Compound  Case  Functional  Remark  Net spin on the atom (in its Voronoi cell) [electrons]
alpha-Al2O3  C_O-Y_Al pair, charge 0, spin 1, about C1 symmetry, nucleus: C with 3 Al at 1.93 to 2.10 Å and 1 Y at 2.35 Å, part of the defect and with the most spin  r2SCAN on HSE06 geometries  -  1.473
AlN  O_N-Zr_Al pair, charge 0, spin 1, about Cs symmetry, nucleus: Zr with 4 N at 2.10 to 2.69 Å and 1 O at 2.21 Å, part of the defect and with the most spin  r2SCAN on HSE06 geometries  the ground state is unsure  1.028